Simulation summary

Q: What does HSEsol give for Mg2Pd3Sb [P-3m1] (-2.4% biaxial strain in the (0001) plane)?
A: The volume is 15.6 Å³/atom.

Q: What does HSE06 hybrid DFT give for BaTl2Te4 [Cccm]?
A: The calculated smallest direct gap is 0.967 eV.